The recoil ejection of Cl from the surface of H-capped Si$_{0.5}$Ge$_{0.5}$(100)-(2×1) surface (one H per dimer atom) in which 1.6 H per nm² have been exchanged for Cl (Cl recoil perpendicular to and away from the surface, outermost site, 1 Cl–Si surface bond, cell area 1.22 nm², 0 K) was studied in DFT-r2SCAN, where its length of its Cl-Si bond to the surface (before the kick) equals 2.08 Å and its Bader charge of the kicked Cl (before the kick) equals -0.76 e.
The reaction O-SiH3* + HCOOH → O-SiH2(O2CH)* + H2 (co-reactant's ligand exchange; following O-H* + SiH3(NiPr2) → O-SiH3* + HNiPr2; the grafted Si is bonded to one O of the surface) on (101)-oriented alpha-cristobalite SiO$_{2}$ with a silanol number of 4.9 OH/nm2 (all single silanols) (slab area 1.63 nm² per cell) was studied in transition-state theory on rev-vdW-DF2//r2SCAN+rVV10 (remark: r2SCAN+rVV10 missed its lab check on barriers), where its log10 of the rate constant of crossing the barrier in s⁻¹ (from the adsorbed state, 300 °C) equals 1.1 and its log10 of the rate constant of crossing the barrier in s⁻¹ (from the adsorbed state, 400 °C) equals 2.6.
Within DFT-r2SCAN, Ca-Ti co-doped wurtzite GaN with 8.33% Ca and 8.33% Ti on the cation sites ((0001) growth plane, 0% biaxial strain, disorder represented by a single quasi-random Ga$_{40}$Ca$_{4}$Ti$_{4}$N$_{48}$ supercell) (remark: not checked against measurements) is found to have a lattice constant a of 3.246 Å and a lattice constant c of 5.216 Å.
Within DFT-PBEsol, Sn/Hf(0001) (single adatom, B step, triangular microfacet) is found to have an energy at the step's foot relative to the terrace of -0.714 eV.
Within DFT-r2SCAN, an O atom (bonded to 1 In, 1 Ga and 2 Zn; 3.83 Å from the defect) at an O vacancy with one H 2.1 Å away (charge -1; as H on metal; the missing O was bonded to 2 In, 1 Ga and 1 Zn; the metals nearest to the vacant site are In at 1.3 Å, In at 2.1 Å, Ga at 2.3 Å, Zn at 2.7 Å and Ga at 3.4 Å) in a-InGaZnO$_{4}$ obtained at a quenching rate of 3 K ps⁻¹ (remark: not checked against measurements; a learned potential made the glass; metals trap two of the electrons, and in HSE06 such forms are almost never as stable as charge +1; without the cell's charged background, about 0.2 eV higher per unit of positive charge; with the core hole its sign may differ) is found to have an initial-state O 1s binding-energy shift (relative to its element's mean in the defect-free film) of 0.38 eV and an initial-state O 1s binding-energy shift (relative to the same atom without the defect) of 0.09 eV.
the elementary step Al(CH$_{3}$)$_{2}$ClI* → Al(CH$_{3}$)ClI* + CH$_{3}$* over Al/Cu-terminated CuAl$_{2}$(101) (θ phase) was studied in RPBE//rev-vdW-DF2 (remark: an earlier saddle may be higher), where its activation barrier from the adsorbed reactant equals 0.69 eV.
the breaking by HF$_{2}$⁻ in the presence of NH$_{4}$⁺, in water, of the Si-Si bond of an edge SiH$_{2}$-Si on a ten-atom silicon cage capped with H (a (100)-face cluster model of silicon) (3 additional explicit water molecules, 1 M preassociated etchant, associative pathway) was studied in LC-ωPBE-D3(BJ)/SMD//B3LYP-D4 (remark: this method missed its lab check; the change with temperature is unreliable; rough, as its top isn't a saddle; B3LYP-D4 and ωB97M-V disagree, so the saddle may be misplaced), where its log10 of the Eyring rate per bond in s⁻¹ (80 °C, 1 mol/L of preassociated etchant) equals -7.6.
Within LAK on r2SCAN+rVV10 geometries, selenium-doped 2H-MoS$_{2}$ (P63/mmc) at a doping concentration of 2.3×10²¹ cm⁻³ (6.25% of S sites) (bulk layered structure, periodically repeated neutral impurities, r2SCAN+rVV10 lattice of the pure host, spin-orbit coupling not included) (remark: not checked against measurements) is found to have an energy of the conduction valley at K relative to the band edge (undoped host) of 0.039 eV and a change on doping in the energy of the conduction valley at K relative to the band edge of 0.059 eV.
rock salt-type AlN:Ca,Sn (12.5% Ca, 12.5% Sn, relative to all cations) (0 GPa, Al$_{36}$Ca$_{6}$Sn$_{6}$N$_{48}$ quasirandom supercell, single configuration) was studied in HSE06 on r2SCAN+rVV10 geometries (remark: not checked against measurements), where its highest filled level relative to the wurtzite phase's (aligned at the anions) equals -0.03 eV and its lowest empty level relative to the wurtzite phase's (aligned at the anions) equals 1.12 eV.
The reaction Si-CH3 + CH3OH → Si-OCH3 + CH4 of one molecule with one Si-CH3 bond in porous organosilicate glass (SiCOH) with two methyl groups to three Si (modelled as Si27C18O45H54) (at one 1.84 Å bond picked for a low transition state, with the attacked Si bonded to 3 O and 1 C, and the leaving C to 3 H and 1 Si at angles of 111°, 111° and 112° to the bond) was studied in PBE0-D3(BJ) on r2SCAN+rVV10 geometries (remark: barely checked against measurements; the glass is a bond-switching model; probably about 0.2 eV too low, to judge by coupled cluster on molecules), where its transition-state energy (relative to the free gas and the empty glass) equals 1.59 eV and its activation barrier (from the molecule's lowest state beside the bond) equals 2.16 eV.
Within binary-encounter-Bethe (BEB) theory on Hartree-Fock orbitals with an ωB97M-V threshold, gaseous AlF2(NH2) (name: amidodifluoroaluminium) (remark: this method missed its lab check) is found to have a peak total electron-impact ionization cross section of 6.41 Å².
The O$_{\mathrm{i}}$–Zr$_{\mathrm{Y}}$ center in cubic Y$_{2}$O$_{3}$ in Ia-3 (most stable geometry for each charge state) was studied in DFT-HSE06 (remark: not checked against measurements), where its change in formation energy at a hydrostatic volume change of -1.5% (charge -1, Fermi level at the valence band top) equals 13 meV, its change in formation energy at a hydrostatic volume change of +1.5% (charge -1, Fermi level at the valence band top) equals -15 meV, its change in formation energy at -2% biaxial strain in the (001) plane in the most favourable orientation (charge -1, Fermi level at the valence band top) equals 10 meV, its change in formation energy at +2% biaxial strain in the (001) plane in the most favourable orientation (charge -1, Fermi level at the valence band top) equals -59 meV, its change in formation energy at -1% strain under uniaxial stress along [110] in the most favourable orientation (charge -1, Fermi level at the valence band top) equals -28 meV and its change in formation energy at +1% strain under uniaxial stress along [110] in the most favourable orientation (charge -1, Fermi level at the valence band top) equals -37 meV.
Within DFT-r2SCAN, a Ga atom (bonded to 6 O; to 5 O without the defect; 3.78 Å from the defect) at an O vacancy (charge +2; the missing O was bonded to 3 Ga; nearest metals Ga at 1.9 Å, Ga at 2.4 Å, Ga at 2.7 Å, Ga at 3.0 Å and Ga at 3.2 Å) in Ga$_{2}$O$_{3}$ in the amorphous state (remark: such values missed their lab check; a learned potential made the glass) is found to have a quadrupole coupling C_Q of ⁷¹Ga of 14.8 MHz and a field-gradient asymmetry η of 0.39.
The band of the symmetric W-F stretch of F bonded to W (one mode per cell) at the reacting site after the step WF6 → WF5* + F* on Ru(0001), with a quarter layer of O in hcp hollows (2×2) (supercell cross-section 1.0 nm²) was studied in r2SCAN+rVV10 (remark: such values missed their lab check in r2SCAN+rVV10; the product may have lower forms), where its harmonic wavenumber equals 733 cm-1.
Within RPBE on r2SCAN geometries, vacancy-mediated Ge diffusion in RuAl in Pm-3m (starting from an Ge_Ru–V_Ru pair, whose minimum-energy arrangement puts Ge on the Al sublattice) (remark: the same calculation in r2SCAN missed its lab check; an upper bound) is found to have an activation energy of diffusion at a fixed vacancy concentration of 1.61 eV.
Within DFT-r2SCAN, a freestanding 1.24 nm (010) film of TiSi$_{2}$ in Fddd (axes labelled so that a is shortest and c longest, 18-layer slab, both surfaces Si-terminated, cut plane 0.72 Å above the next Ti layer, 4.9 N atoms/nm² in an ordered overlayer on the upper surface, T = 300 K, transport along [100], atomic-sphere projection) (remark: partly reconstructed from the ideal cut) is found to have a share of the ballistic conductance (on the adsorbed N) of 2.2 %, a share of the ballistic conductance (layer 1 from the top, Si) of 1.5 %, a share of the ballistic conductance (layer 2 from the top, Ti) of 10.1 %, a share of the ballistic conductance (layer 3 from the top, Si) of 1.1 %, a share of the ballistic conductance (layer 4 from the top, Si) of 1.9 % and a share of the ballistic conductance (layer 5 from the top, Ti) of 11.8 %.
layered hexagonal (held flat) Zn$_{0.67}$Mg$_{0.33}$O with S on 2.08% of the anion sites (0 GPa, Zn$_{32}$Mg$_{16}$O$_{47}$S quasirandom supercell, single configuration) was studied in DFT-r2SCAN (remark: not checked against measurements), where its energy relative to the wurtzite phase equals 69.8 meV per formula unit.
Within ωB97M-V/SMD//B3LYP-D4 with no outer waters, [Sn(NH$_{2}$OH)(H$_{2}$O)$_{4}$]2+ in water (roughly square pyramidal, singlet, ligand bound by 1 O on N, protonated at amine N; ligand, in any protonation state: hydroxylamine) is found to have an intrinsic atomic orbital charge on Sn of 1.20 e, an intrinsic atomic orbital charge on the NH2OH ligand of 0.26 e, a mean intrinsic atomic orbital charge per water ligand of 0.14 e and an intrinsic atomic orbital charge on the most positive H of 0.435 e.
OH adsorbed on monolayer MoSe$_{2}$ (freestanding) (0.66 intact molecules per nm²) was studied in r2SCAN+rVV10 (remark: at best metastable, as a reacted form is lower in r2SCAN+rVV10), where its net Bader charge on the adsorbate equals -0.38 e, its vacuum level shift on adsorption equals 0.02 eV and its magnitude of the adsorbate's Hirshfeld spin moment equals 0.42 μB.
Within rev-vdW-DF2//r2SCAN+rVV10, the reaction O-H* + BEt3 → O-BEt2* + C2H6 (first ligand exchange) on hydroxylated α-Al$_{2}$O$_{3}$(0001) surface bearing 15.3 bridging OH per nm² (slab area 1.37 nm² per cell) (remark: not checked against measurements) is found to have an adsorption energy before reaction (negative if bound) of -0.70 eV and a reaction energy (from the separated reactants to the separated products, at the best site found) of -1.26 eV.
Nb/W(100) (single adatom) was studied in transition-state theory on PBEsol with r2SCAN+rVV10's prefactor (remark: the same calculation in r2SCAN+rVV10 missed its lab check on barriers), where its rate per path of hopping in the easiest direction (25 °C) equals 2.4e-15 s⁻¹, its rate per path of hopping in the easiest direction (100 °C) equals 7e-10 s⁻¹, its rate per path of hopping in the easiest direction (250 °C) equals 0.0012 s⁻¹ and its rate per path of hopping in the easiest direction (400 °C) equals 3.4 s⁻¹.
Within HSE06-D3(BJ)//r2SCAN+rVV10, the reaction C(CH3)3* → H* + CH2C(CH3)2(g) (β-hydride elimination; the group's β H atom goes to a surface P atom that is bonded to its site) at the two atoms of one dimer (In-C(CH3)3 and bare P) on otherwise pristine InP(001)-2×4 in the mixed-dimer model (periodic surface cell, 2.77 nm²) (remark: not checked against measurements) is found to have a reaction energy (to the separated products) of 0.59 eV, a reaction energy (to the adsorbed products, before desorption) of -0.15 eV and a desorption energy of the gaseous product of 0.75 eV.
Within LAK on r2SCAN geometries, an O atom (bonded to 2 In and 1 Zn; to 3 In and 1 Zn without the defect; 2.42 Å from the defect) at an O vacancy (charge +2; the missing O was bonded to 3 In and 1 Zn; nearest metals In at 2.0 Å, Zn at 2.2 Å, In at 2.4 Å, In at 2.5 Å and In at 3.5 Å) in amorphous indium-zinc oxide (1:1 In:Zn) (remark: such values missed their lab check; a learned potential made the glass) is found to have a quadrupole coupling C_Q of ¹⁷O of 4.01 MHz.
A surface Ti atom (bonded to 5 N, and to N of the adsorbate; level with the adsorbate-free surface's top heavy atom) beside intact adsorbed Sn(NMe2)4 on clean (100)-oriented TiN surface (surface coverage 0.86 nm⁻²) was studied in r2SCAN+rVV10 (remark: at best metastable, as a reacted form is lower), where its shortest bond length Ti-N equals 2.09 Å, its longest bond length Ti-N equals 2.14 Å and its bond length Ti-N (to the adsorbate) equals 2.53 Å.
The etch step CH3F(g) → CH3 (on 1 Zr) + F (on 1 Zr) (CH3F breaking its C-F bond) on (100)-oriented ZrN with a clean surface (1.36 nm^2 surface supercell) was studied in r2SCAN+rVV10 (remark: not checked against measurements), where its adsorption energy before reaction (negative if bound) equals -0.56 eV and its reaction energy (from the separated reactants to the product) equals -3.54 eV.
Hf(CH3O)(MeCp)2(CH3)(NH3) adsorbed on Hf/N-terminated HfN(100) was studied in RPBE//rev-vdW-DF2 (remark: the same calculation in rev-vdW-DF2 missed its lab check), where its formation energy (against Hf(s), CH4(g), H2O(g), NH3(g) and H2(g)) equals 14.28 eV.
An O atom (bonded to 2 In and 1 Ga at 1.86 to 2.07 Å) in amorphous indium-gallium oxide (2:1 In:Ga) (melt-quench model no. 8, without defects) was studied in HSE06 on r2SCAN geometries (remark: such values missed their lab check; a learned potential made the glass), where its quadrupole coupling C_Q of ¹⁷O equals 5.63 MHz.
A surface Hf atom (bonded to 6 O, and to O of the adsorbate; 1.8 Å below the adsorbate-free surface's top heavy atom) beside the adsorbed product of the step O-H* + O-Ti(OiPr)3* → (O)2Ti(OiPr)2* + iPrOH (earlier: Ti(OiPr)4 binds at O-H and loses OiPr as iPrOH) on hydroxylated m-HfO$_{2}$(-111) with terminal and bridging OH coverages of 2.3 and 2.3 nm⁻² (surface coverage 0.76 nm⁻²) was studied in r2SCAN ΔSCF on r2SCAN+rVV10 geometries (remark: its lab check passed, but had no case like this; the product may have lower forms; less sure for a transition metal in a compound), where its core-level Hf 4f7/2 binding-energy shift (relative to the substrate's own line) equals 0.07 eV, its initial-state part of the Hf 4f7/2 shift (relative to the substrate's own line) equals 0.05 eV and its final-state (screening) part of the Hf 4f7/2 shift (relative to the substrate's own line) equals 0.02 eV.
Cd migration by the vacancy mechanism in Au in Fm-3m (on Au's site, paired with a vacancy of Au) was studied in RPBE on r2SCAN geometries (remark: the same calculation in r2SCAN missed its lab check on differences between solutes), where its activation energy of diffusion with equilibrium vacancies equals 0.69 eV and its activation energy of diffusion at a fixed vacancy concentration equals 0.41 eV.
Within r2SCAN+rVV10, a shorted FeCAP made of (001)-oriented Pca21 Hf$_{0.5}$Zr$_{0.5}$O$_{2}$ and (100)-oriented, oxygen-terminated IrO$_{2}$ electrodes (8 cation planes thick, ordered alloy, rutile IrO2 strained to fit the film, abrupt single-domain model, polarization counted from cubic fluorite, with 1 O added for each outermost cation at its top interface, polarized toward the top interface, planes counted from the interface that the polarization points away from) (remark: not checked against measurements) is found to have a mean cation Bader charge in cation plane 7 of 2.67 e and a mean cation Bader charge in cation plane 8 of 2.64 e.
Within PBEsol on r2SCAN+rVV10 geometries, a shorted capacitor of polar (Pca21) HfO2 (001) between Rh(111) electrodes (8 cation planes thick, fcc Rh strained to fit the film, abrupt single-domain model, polarization counted from cubic fluorite) (remark: not checked against measurements; the electrode is strained by up to 5.8%) is found to have an out-of-plane electric field in the film (negative if it opposes the polarization) of 3.9 MV/cm.
Within RPBE on rescaled r2SCAN geometries, B at a vacancy trap on the Ta sublattice of Ta$_{4}$N$_{5}$ in I4/m (3-fold N-coordinated B, relative to the defect-free host, chemical potentials of α-rhombohedral B and pure Ta) (remark: not checked against measurements) is found to have a solution energy (without zero-point energy) of 2.69 eV.